Computed values

In2GeBi2 [C2/m] | DFT-r2SCAN | lowest optical phonon at the zone centre (negative if imaginary) 14.54 cm⁻¹
LaCsSSe [R3m, No. 160] | EV93 | calculated smallest direct gap 2.981 eV
Mo$_{4}$Al [I4/m, No. 87] | EAM (force field) | bulk modulus 180 GPa
RuNi2Al3 [P-3m1] | DFT-HSE06 | density of states within about 0.2 eV of the Fermi level 0.353 states/eV per atom
Al$_{3}$In$_{5}$P$_{8}$ [Cm, No. 8] | DFT-HSE06 | calculated smallest direct gap 2.176 eV
PdPtAgTa [I-4m2, No. 119], fixed TaRhPtPd cell | DFT-HSE06 | density of states within about 0.2 eV of the Fermi level 0.756 states/eV per atom | mean Fermi velocity 2.633 10⁵ m/s
Zn4AsPN6 [Cm] | vdW-DF3-opt1 | volume 11 Å³ per atom
Al$_{4}$InAs$_{4}$Sb [R3m, No. 160] | DFT-PBEsol | elastic constant C13 34.70 GPa | elastic constant C33 124.5 GPa | elastic constant C44 29.63 GPa | Poisson's ratio (Hill average) 0.275 | Vickers hardness (empirical estimate) 5.105 GPa | longitudinal speed of sound in a polycrystal 5.051 km/s
CuSiO$_{3}$ [Pmma, No. 51], ε$_{biax}$ = -0.5% in the (001) plane | DFT (LDA) (remark: not the ground state) | magnetic moment 0.2 μB per atom
RhPt$_{5}$ [P4/mmm, No. 123] | DFT-r2SCAN | calculated band gap 0.0 eV
Ag$_{2}$MgSiSe$_{4}$ [I-42m, No. 121] | DFT-PBEsol | density of states within about 0.2 eV of the Fermi level 0.040 states/eV per atom
PtPd2Al [P4/mmm] | DFT-PBEsol | volume 14 Å³ per atom
KNaIn2I3Br [Pm] | DFT-HSE06 | density 3.808 g/cm³ | mean distance to the nearest neighbour 3.229 Å | lattice constant a 8.368 Å | lattice constant b 4.851 Å | lattice constant c 8.474 Å | β of the conventional cell 107.5 °
HInS$_{2}$ [R3m, No. 160] | rSCAN (remark: doubtful: it includes the strain energy of another functional's geometry) | formation energy -0.5 eV per atom
InScY$_{2}$N$_{4}$ [I4/mmm, No. 139] | DFT-PBEsol | bulk modulus 176 GPa
Co$_{3}$CrTa$_{2}$ [R-3m, No. 166] | DFT-HSE06 | elastic constant C33 505.0 GPa | elastic constant C44 112.4 GPa | highest zone-centre vibration of the computed cell 364.6 cm⁻¹ | Poisson's ratio (Hill average) 0.287 | longitudinal speed of sound in a polycrystal 5.899 km/s | transverse speed of sound in a polycrystal 3.223 km/s
InY$_{2}$P [R-3m, No. 166] | DFT-HSE06 (remark: doubtful: it includes the strain energy of another functional's geometry) | formation energy -1.2 eV per atom
Ag$_{4}$Mg$_{2}$Ba [I4/mmm, No. 139] | vdW-DF2 | formation energy -0.3 eV per atom
Sn$_{4}$InSr [C2/m, No. 12] | DFT-HSE06 | density of states within about 0.4 eV of the Fermi level 0.356 states/eV per atom
Hf2CuIn [P4/mmm] | r2SCAN-L | density of states within about 0.2 eV of the Fermi level 0.699 states/eV per atom | mean Fermi velocity 3.084 10⁵ m/s
Mo$_{2}$Si$_{3}$C$_{5}$ [R3m, No. 160], -1% axial strain in the [0001] direction | SevenNet-l3i5 (machine-learned potential) | energy relative to the unstrained cell 1.253 meV/atom | uniaxial stress, positive in tension -3.538 GPa
Al$_{3}$Ir$_{3}$TiHf$_{2}$Mg$_{3}$ [Imm2, No. 44], ε$_{biax}$ = -0.75% in the (001) plane | MACE-MPA-0 (machine-learned potential) | volume 16 Å³ per atom
LiZrHf$_{2}$N [P4/mmm, No. 123] | r2SCAN+SOC | density of states within about 0.2 eV of the Fermi level 0.503 states/eV per atom
MoNb$_{4}$Ta [Cmmm, No. 65], +2% axial strain in the [100] direction | DFT-r2SCAN | longest distance from Nb to its first shell of neighbours 3.330 Å | mean transverse strain -0.648 %